r2SCAN gives rhombohedral ordered Cs₀.₅Rb₀.₅I (space group R3̄m) a volume of 54.7 Å³ per atom.